Computed values

Task: estimate the r²SCAN result for the (001) surface plane of CZTS (I-42m, #121) (terminated by a half-occupied layer of Cu, with 2 S beneath, from the bulk band edges).
Answer: ionization energy 4.85 eV
As measured, Cu2ZnSnS4 (I-4) has an ionisation energy of 5.28 eV (single crystal, XPS).

Q: What does HSE give for the (10-1) surface plane of AlInCu2SeS3 (P1, #1) (Cu-terminated, with Se beneath, from the bulk band edges)?
A: The ionization energy is 6.04 eV.

Task: estimate the r²SCAN result for the (010) surface plane of ZnMg3O4 (Pmmm, #47) (MgZnO2-terminated, with Mg2O2 beneath, from the bulk band edges).
Answer: ionization energy 5.09 eV

Task: estimate the HSE result for the (20-1) surface plane of Ge2SeS3 (Cm, #8) (S-terminated, with S and 2 Ge beneath, from the bulk band edges).
Answer: ionization energy 6.99 eV

Task: estimate the HSE result for the (001) surface plane of AlInP2 (I-42d, #122) (terminated by a half-occupied layer of InAl, with 2 P beneath, from the bulk band edges).
Answer: ionization energy 5.37 eV

Q: What does HSE give for the (100) surface plane of KB5O7(OH)2·H2O (P2_1/c, #14) (H-terminated, with O2H beneath, from the bulk band edges)?
A: The ionization energy is 8.20 eV.

Q: What does r²SCAN give for the (10-10) surface plane of barium aluminate (P6_322, #182) (Al2O-terminated, with 2 O beneath, from the bulk band edges)?
A: The ionization energy is 6.94 eV.

Task: estimate the HSE result for the (01-11) surface plane of Al2FeF9 (P-3m1, #164) (terminated by a half-occupied layer of F, with FeAl2F6 beneath, from the bulk band edges).
Answer: ionization energy 12.40 eV

Q: What does r²SCAN+rVV10 give for the (01-18) surface plane of SnPbTe2 (R3m, #160) (Te-terminated, with Pb beneath, from the bulk band edges)?
A: The ionization energy is 4.50 eV.

Q: What does r²SCAN+rVV10 give for the (11-1) surface plane of Rb3BP2 (C2/c, #15) (Rb-terminated, with P beneath, from the bulk band edges)?
A: The ionization energy is 2.98 eV.

Q: What does HSE give for the (100) surface plane of AgSnO5As (C2/c, #15) (O-terminated, with O and AgSnOAs beneath, from the bulk band edges)?
A: The ionization energy is 7.25 eV.

Task: estimate the r²SCAN+rVV10 result for the (001) surface of anti-Ruddlesden-Popper Ca4Sb2O (I4/mmm) (ending in Ca over Sb, from the bulk band edges).
Answer: ionization energy 3.99 eV